| Formula | Symmetry | Functional | Energy of mixing from CsLiSnCl6 and CsLiSnBr6 in the P312 structure [meV/atom] |
|---|---|---|---|
| CsLiSnBr4Cl2 | C2 | r2SCAN+D3(BJ) | -1.529 |